Computed values

crystal  space group  method  result
GeSbTe3  R3m  the Boltzmann equation for a metal (r2SCAN, scaled by Ziman's formula, with PBEsol's spin-orbit correction)  r2SCAN Ziman electron-phonon resistivity at 77 K, SOC-corrected where applicable 13.20 μΩ-cm
Ge2MoO6  C2/c  r2SCAN+U+rVV10  bulk modulus B0 75 GPa
iron(III) oxide bromide  Pmmn  r2SCAN+U  modulus of rigidity (G) 20 GPa; Young's modulus (Y) 49 GPa
HgBeSe2  I-42d  r2SCAN meta-GGA  ε∞ (r2SCAN) 7.88